Computed values

When gaseous MgH(OH)⁺ (doublet, rearranged, cation of: hydrido(hydroxo)magnesium) is calculated with ωB97X-D3(BJ), the Hirshfeld charge on the Mg atom is 0.72 e and the Hirshfeld spin population on the Mg atom is 0.94. We ran ωB97X-D3(BJ) on gaseous MgClBr⁻ (doublet, anion of: bromochloromagnesium) and found that its Hirshfeld charge on the Mg atom is 0.01 e, its Hirshfeld charge on the Cl atom is -0.50 e, its Hirshfeld charge on the Br atom is -0.51 e, its Hirshfeld spin population on the Mg atom is 0.87, its Hirshfeld spin population on the Cl atom is 0.06 and its Hirshfeld spin population on the Br atom is 0.07.